Compound; System; Functional; Remark; log10 of the reactive uptake coefficient at 300 °C, excluding site blocking by the layer
decomposition of surface-bound RuO4 to surface-bound RuO3 and O on Ru(10-15) with 8.9 coadsorbed CO per nm²; cell cross-section 1.35 nm^2; harmonic transition-state theory on rev-vdW-DF2; "this method missed its lab check on clean surfaces' barriers; the barrier may be too high, as the path starts above the reactants' lowest state; the layer rearranges into a higher form than its reference, and a lower one may exist; the search may have missed a lower arrangement of the layer; the saddle is mainly another motion than the bond's breaking; may be too fast, as any rise to the separated fragments isn't counted"; 0.0
reaction Rh(EtCp)(chd)* → Rh(EtCp)* + chd* on Rh(111) precovered with 7.6 O per nm²; 1.57 nm² cell, chd: 1,3-cyclohexadiene; harmonic transition-state theory on optB88-vdW//rev-vdW-DF2; "the same calculation in rev-vdW-DF2 missed its lab check on clean surfaces' barriers; the layer has a lower arrangement that the search missed; counts from the reactant's rearranged layer; the top may be too high, as its layer is in a higher form than the reactant's; the search may have missed a lower arrangement of the layer; any barrier to entering the layer is left out; DFT didn't follow the whole path; may be too fast, as any rise to the separated fragments isn't counted"; -0.1
SiH(CH3)3(ads) → Si(CH3)3(ads) + H(ads) on Mo(110) at a F precoverage of 10.7 nm⁻²; cell cross-section 1.12 nm^2; harmonic transition-state theory on r2SCAN+rVV10//rev-vdW-DF2; "the same calculation in rev-vdW-DF2 missed its lab check on clean surfaces' barriers; the layer has a lower arrangement that the search missed; the layer rearranges into a higher form than its reference, and a lower one may exist; any barrier to entering the layer is left out; may be too fast, as any rise to the separated fragments isn't counted"; 0.0
reaction Ir(MeCp)(cod)* → Ir(cyclo[CCH2CH2CHCHCH2CH2CH])(MeCp)* + H* on Ir(111) precovered with 5.6 CO per nm²; 1.61 nm² cell, cod: 1,5-cyclooctadiene; harmonic transition-state theory on optB88-vdW//rev-vdW-DF2; "the same calculation in rev-vdW-DF2 missed its lab check on clean surfaces' barriers; any barrier to entering the layer is left out; may be too fast, as any rise to the separated fragments isn't counted"; 0.0